First-principles data

Formula & Symmetry & Case & Functional & Remark & Result \\
\hline
trigonal Li3SiTe3 & P-31m, no. 162 & - & r²SCAN+rVV10 & - & magnetic moment per atom 0.00 μB per atom \\
orthorhombic GdScS3 & Pnma, no. 62 & - & r2SCAN & - & max. atomic moment 6.98 μ_B; volume magnetization μ0M 0.00 T; energetic preference for ferromagnetism over the lowest-lying alternative ordering -2 meV per magnetic atom \\
monoclinic Cs11La13N2Se3S20 & Pm, no. 6 & - & r2SCAN & - & electronic dielectric permittivity εel (r2SCAN meta-GGA) 4.75 \\
Mg11V10O21 & P-3m1 & - & HSE06 & - & calculated band gap 2.91 eV \\
orthorhombic Fe15Cu5Al9 & Cmmm, no. 65 & - & r2SCAN & - & V/N 12.3 Å³/atom \\
Ca5Cu2Ga2As4S2 & R-3m & elements: metals & r²SCAN+rVV10 & another defect is cheaper & formation energy E_f of the most favorable swap defect between two different elements 2.58 eV \\
rhombohedral Na16Hg3Te8 (01-18) surface & R-3m, no. 166 & - & r2SCAN & - & surface energy σ 0.21 J/m^2 \\
orthorhombic Y3TaO7 & C222_1, no. 20 & - & HSE06 & - & HSE06 Raman efficiency of the most intense line above 50 cm⁻¹ 67.1 10⁻⁹ per cm and steradian; sum of HSE06 scattering efficiencies of all Raman peaks above 50 cm⁻¹ excluding longitudinal optical phonons 399.9 10⁻⁹ per cm and steradian; strongest-peak-to-total Raman area ratio A_peak/A_total (HSE06) 17 %; HSE06 maximum zone-center phonon frequency without the non-analytical term correction 907 cm^-1 \\
AuBe5-type UPt5 & - & - & r2SCAN & - & density 19.38 g/cc; decomposition energy ΔEd (compound minus competing phases) -10 meV per atom; E_coh 6.27 eV/atom; electronic density of states at the Fermi level N(EF) 0.46 per eV per atom \\
NiCu7 & Fm-3m & - & r2SCAN & - & magnetic moment per atom 0.00 μB per atom \\
cubic RhIrP (210) surface & F-43m, no. 216 & - & r2SCAN & - & vacuum work function 5.06 eV \\
TbIr3B2 & P6/mmm & - & r2SCAN & - & density 15.67 g/cc; decomposition energy ΔEd (compound minus competing phases) 8 meV per atom; electronic density of states at the Fermi level N(EF) 0.28 per eV per atom \\